surface reaction CCHCH2CHCCH2CH2CO(ads) + O(ads) → CCHCH2CHCCHCH2CO(ads) + OH(ads) on Pt(111) / RPBE//rev-vdW-DF2 / activation energy Ea (reference: reactants adsorbed separately): 1.55 eV